Calculated properties

Formula, Symmetry, System, measured, Functional, Remark, Ionisation energy [eV]
CsGaS2-mC16, C2/c, "(100) surface, 10.7 Å film", -, HSE06, -, 5.7
hexagonal-diamond Ge, P63/mmc, "(0001) surface, 10.1 Å film, hydrogen-capped", -, PBE, -, 4.4
zircon-type CaCrO4 (110), -, thickness t = 13.0 Å, -, r2SCAN+rVV10, doubtful, 7.8
Bi3SbTe6, Cm, "sheet, 2 layers", -, PBE+D4, doubtful, 4.9
orthorhombic LaGaO3 (100), Pnma, thickness t = 8.3 Å, -, PBE, -, 6.0
Ge2Sc2SeTe4 (010), Cm, thickness t = 5.8 Å, -, WC, -, 5.0
B1 ZnO (001), -, thickness t = 10.7 Å, "ZnO (P63mc): ionisation energy = 7.3 eV (n-type, depends on adsorbed gases)", WC, -, 5.2
Al5P2As2Sb (010), Imm2, thickness t = 8.1 Å, -, HSE06, -, 5.4
rock-salt YN, Fm-3m, "(001) surface, 7.4 Å film", -, r2SCAN, -, 3.3
Mg2ZnO3 (010), C2/m, thickness t = 9.1 Å, -, HSE06@PBE, -, 6.5
1T-HfS2, P-3m1, "sheet, 3 layers", -, PBE+D3(BJ), -, 6.3
InBP2 (11-20), P3m1, thickness t = 7.3 Å, -, PBEsol, -, 5.0
MoSeTe, P-3m1, "2D form, 2-layer stack", -, HSE06@PBE, -, 5.6
orthorhombic ZnSb, Pbca, "(001) surface, 8.1 Å film", -, HSE06@PBE, -, 5.0
monoclinic Ag2CO3 (001), -, thickness t = 9.8 Å, -, r2SCAN+D3(BJ), -, 6.4
ScTaO4 (010), P-1, thickness t = 15.3 Å, -, revTPSS, -, 3.5